Simulation summary

Compound	Space group	System	Theory	Result
TiSnPtSe6 (titanium tin platinum selenide)	P3m1	(0001)-plane biaxial strain: +2.4%	HSE06+D3(BJ)	computed band gap E_g 0.00 eV
Nb3Co4Zn	R-3m	on the lattice of Cr3Co4Zn	GAM	average DOS within approximately ±0.2 eV of the Fermi level 0.990 states/eV per atom
beta1-AlCu3	Fm-3m	-0.75% [111] uniaxial strain	BLYP	mean atomic volume 13.0 Å³/atom
tetragonal TiPbO3	P4mm	applied [001]–[100] shear of +0.75%	PET-OMAD-S (machine-learned potential)	E(ε) − E(0) 0.122 meV/atom; τ 0.408 GPa
Cd6Se4TeS	Cm	-	PET-OMat-S (machine-learned potential)	lowest zone-center optical phonon frequency (negative if imaginary) 28.02 1/cm
Mg2SiO4	Fddd	-	r²SCAN	lowest zone-center optical phonon frequency (negative if imaginary) 68.73 1/cm
intermetallic ScZrRh2	Fm-3m	-	GGA-PBEsol	average DOS within approximately ±0.2 eV of the Fermi level 0.779 states/eV per atom; mean Fermi velocity ⟨v_F⟩ 4.257 10⁵ m/s; direction-averaged ω_p 5.530 eV; directionally averaged resistivity–mean free path product 8.434 10⁻¹⁶ Ω m²
Al4P3As	P-4m2	-0.8% uniaxial strain along [100]	HSE	computed band gap E_g 2.01 eV